| Crystal | Space group | System | Method | Remark | Result |
|---|---|---|---|---|---|
| amorphous Al2O3 surface at a coverage of 7.2 F atoms per nm² | - | surface Al atom (bonded to F and 3 O, and to C of the adsorbate; 1.4 Å below the adsorbate-free surface's top heavy atom) beside intact adsorbed AlEt3, surface coverage 0.90 nm⁻² | r2SCAN ΔSCF on r2SCAN+rVV10 geometries | its lab check passed, but had no case like this; one small patch, and a learned potential made the glass; the surface is metastable, as it has a lower form; partly dissociated, with a bond stretched by over 18%; a bond of the surface opens | core-level Al 2p3/2 binding-energy shift (relative to the substrate's own line) -0.31 eV; initial-state part of the Al 2p3/2 shift (relative to the substrate's own line) -0.21 eV; final-state (screening) part of the Al 2p3/2 shift (relative to the substrate's own line) -0.10 eV |
| zinc-blende InAs | F-43m | Ir on In's site | HSE06 hybrid DFT | this method missed its lab check | lowest stable charge 0.00 e |